First-principles data

PBE+D3(BJ) run on HfPtS₄ (C2/m, No. 12) finished: electron effective mass m* = 0.39 m₀
GGA-PBE run on GeSi₁₁ (P-4m2, No. 115) (remark: doubtful) finished: electron effective mass m* = 0.27 m₀
rSCAN run on cubic perovskite CaHfO3 (Pm-3m) finished: electron effective mass m* = 0.50 m₀
LAK run on Al₄As₃Sb (Pmm2, No. 25) finished: electron effective mass m* = 0.26 m₀
GGA-PBEsol run on ScCu₂InO₄ (C2/m, No. 12), under uniaxial strain of +1.5% in the [001] direction, other dimensions fixed finished: electron effective mass m* = 0.51 m₀
GGA-PBE run on potassium thioantimonate (Cmc2₁, No. 36), ε_biax = -1% in the (001) plane finished: electron effective mass m* = 0.58 m₀
GGA-PBEsol run on HgZn5Te6 (Cm), -2% biaxial strain in the (100) plane finished: electron effective mass m* = 0.07 m₀
GGA-PBE run on Tl2Y2S3O (Pm), +2% biaxial strain in the (001) plane (remark: doubtful) finished: electron effective mass m* = 0.70 m₀